DFT results

We ran HSE on hexagonal gallium(III) nitride (+2.25% shear strain between [11-20] and [1-100]) and found that its calculated energy band gap is 3.13 eV. Experiment gives unstrained GaN (hexagonal, P63mc) a band gap of 3.4 eV.
When Na$_{2}$Hg$_{2}$TeSe [C2/m] is calculated with r2SCAN+rVV10, the calculated energy band gap is 1.13 eV.